Calculated properties

Formula; Space group; Case; Theory; Remark; Result
Cl1 P1 Sr2; R-3m, no. 166; on the lattice of Ba2PCl; DFT-PBEsol; doubtful; hole conductivity effective mass (directional harmonic mean) 0.777 m₀
bulk Janus 3R-MoSSe; -; at 2 GPa; r2SCAN+D3(BJ); -; lowest ω_opt(Γ) (< 0 if imaginary) 213.5 cm⁻¹
LuSi; Cmcm; -; optB88-vdW; -; "electronic DOS in a window of about ±0.2 eV centered on the Fermi energy 0.457 states/eV per atom; ⟨v_F⟩ 4.939 10⁵ m/s"
VP4; C2/m; -; DFT-r2SCAN; -; cell volume per atom 15.6 Å³ per atom
CsAuZnSe2; Cmme; +1.12% shear strain between [001] and [100]; r2SCAN+D4; -; "average ε_∞ 5.323; isotropically averaged refractive index n(λ → ∞) 2.307"
Cu2 Sn1 Te3; Imm2, no. 44; +1% biaxial strain in the (010) plane; DFT-PBEsol; -; cell volume per atom 28.3 Å³ per atom
Sr2ZnS2F2; P-4m2; -; DFT-HSE06; -; "volumetric mass density 4.224 g/cc; mean nearest-neighbor separation 2.432 Å; unit cell dimension a 3.914 Å; lattice parameter c 8.796 Å; mean S-site bond distance (CN = 2) 2.407 Å"
C1 Mo2; P-3m1, no. 164; -; DFT-r2SCAN; -; cell volume per atom 12.5 Å³ per atom
Cu1 Hf1 Ti1 W1; Imm2, no. 44; -; SOGGA; -; cell volume per atom 15.8 Å³ per atom
Cu4 Sc1 Sn1; F-43m, no. 216; -; PET-MAD-S 1.6 (machine-learned potential); -; ΔH_f -0.26 eV atom⁻¹
As2 Ge2 Hf1 Zr1; P4mm, no. 99; -; DFT-HSE06; -; "elastic constant C33 245.7 GPa; elastic constant C44 51.12 GPa; Poisson's ratio (Voigt–Reuss–Hill average) 0.247; longitudinal acoustic velocity (polycrystalline average) 5.101 km/s; transverse elastic wave velocity in the polycrystal 2.956 km/s; Debye temperature from elastic wave velocities 369.2 K"
Ca1 Ir1 Ru1 Si2; I-4m2, no. 119; -; DFT-HSE06; -; lowest ω_opt(Γ) (< 0 if imaginary) 165.8 cm⁻¹
Y2Ni4Si2AsP; Amm2; -; PET-OMat-S (machine-learned potential); -; ΔH_f -0.91 eV atom⁻¹
Hf3Te2SH3Br3; Cm; -; HSE06+D3; -; cell volume per atom 20.0 Å³ per atom
Al2 Ni1 Rh1; I-4m2, no. 119; -; DFT-PBEsol; -; elastic constant C44 68.93 GPa
Mg1 O4 Os1; P2/c, no. 13; -; r2SCAN+rVV10; -; electronic DOS in a window of about ±0.4 eV centered on the Fermi energy 0.540 states/eV per atom